Simulation summary

| Compound | Space group | Case | Theory | Remark | Result |
|---|---|---|---|---|---|
| Cs3U2S7 | No. 12 | - | r²SCAN+rVV10 | - | magnetic moment 0.1 μB per atom |
| double perovskite Ba2InSbO6 | - | La atom occupying a Ba lattice site, in the growth limit that most favours this defect | r²SCAN with HSE06 band edges | further charges may be stable | midgap formation energy -1.18 eV |
| KHgPaCl6 | No. 163 | - | r²SCAN+rVV10 | - | magnitude of the Hg quadrupole coupling constant 17.0 MHz; highest pure quadrupole resonance frequency of mercury 8.50 MHz |
| amorphous Sb25Ge10Se51.4S13.7 | - | - | a learned potential | - | average coordination number 2.525 |
| Ti6Nb2Mo | No. 164 | - | r2SCAN meta-GGA | - | mean-field ordering temperature 595 K; TCW 456 K |
| Li2Sc2IrPdSn2 | P-4m2 | - | r2SCAN meta-GGA | - | magnitude of the Ir quadrupole coupling constant 40.6 MHz; highest pure quadrupole resonance frequency of iridium 20.3 MHz |
| beta-HgS | F-43m | holes | HSE06 + spin-orbit coupling | - | peak thermoelectric power factor per relaxation time at 300 K 12 ×10¹⁰ W/(m K² s); peak thermoelectric power factor per relaxation time at 600 K 35 ×10¹⁰ W/(m K² s); peak thermoelectric power factor per relaxation time at 900 K 65 ×10¹⁰ W/(m K² s) |
| MnRuIr6 | No. 187 | - | r²SCAN + spin-orbit coupling | - | MAE per unit volume 1.95 MJ/m³; magnetic anisotropy ΔE 1.4 meV per magnetic atom |
| HfTiO4 | I41/a | N on O's site, in the growth that favours it most | r²SCAN with HSE06 band edges | - | midgap formation energy 1.86 eV |
| K2Ir3O9 | No. 197 | 193Ir Mössbauer resonance | r2SCAN meta-GGA | - | Mössbauer quadrupole splitting of iridium -3.40 mm/s; Vzz(Ir) -20.7 ×10²¹ V/m²; (Vxx − Vyy)/Vzz at the Ir site 0.64 |
| 1L-germanium monohydride/1L-lead iodide | - | - | HSE06 with a spin-orbit shift | - | calculated Eg(PbI2) 2.450 eV; calculated Eg(GeH) 1.952 eV |
| MgMnZn4 | No. 216 | - | r²SCAN + spin-orbit coupling | - | orbital magnetic moment of manganese with spins along [1 −1 1] 0.010 Bohr magnetons; orbital magnetic moment of manganese with spins along [110] 0.013 Bohr magnetons |